Computed values

compound, symmetry, experiment, method, formation energy [eV per atom]
CrB-type BaPb, -, formation enthalpy -36 kcal/mol (298 K), LDA, -0.66
orthorhombic ErAsTe, Pnma, -, vdW-DF-cx, -1.22